Simulation summary

S at the Σ9 (221)[1-10] symmetric tilt boundary in face-centred cubic Cu, substitutional solute on the Cu site, 2.61 atoms nm⁻² by r2SCAN => minimum S-Cu distance 2.36 Å, net Bader charge of the S solute atom -0.79 e, expansion normal to the boundary relative to the clean boundary 0.04 Å